Sb2XeF14 (P-1): calculated and measured properties

Density. Calculations give 4.35 g/cm³ with r2SCAN+rVV10. Experiment gives 3.98 g/cm³ (298 K).